Calculated properties

Formula & Space group & Method & Result \\
\hline
CsCuCdS2 & Cmme & r2SCAN+rVV10 & electrons per atom (filled shells, Cs 5p) 6.0; band centre from the valence band top (filled shells, Cs 5p) -8.34 eV; electrons per atom (filled shells, Cu 3d) 9.7; band centre from the valence band top (filled shells, Cu 3d) -1.38 eV; electrons per atom (filled shells, Cd 4d) 10; band centre from the valence band top (filled shells, Cd 4d) -8.12 eV \\
Li4GdBiO6 & C2 & DFT-r2SCAN & electrons per atom (filled shells, Bi 6p) 1.1; band centre from the valence band top (filled shells, Bi 6p) -3.67 eV; electrons per atom (filled shells, O 2p) 5.1; band centre from the valence band top (filled shells, O 2p) -1.55 eV \\
Sc8As3Te4S & R-3m & DFT-r2SCAN & electrons per atom (filled shells, Sc 3d) 1.9; band centre from the Fermi level (filled shells, Sc 3d) -2.92 eV; electrons per atom (filled shells, As 4s) 1.6; band centre from the Fermi level (filled shells, As 4s) -11.63 eV; electrons per atom (filled shells, As 4p) 4.1; band centre from the Fermi level (filled shells, As 4p) -3.54 eV \\
CsZnAlAs2 & Cmme & r2SCAN+rVV10 & electrons per atom (filled shells, Cs 5p) 6.0; band centre from the valence band top (filled shells, Cs 5p) -8.85 eV; electrons per atom (filled shells, Zn 3d) 10; band centre from the valence band top (filled shells, Zn 3d) -7.10 eV; electrons per atom (filled shells, Al 3p) 1.9; electrons per atom (filled shells, As 4s) 1.7 \\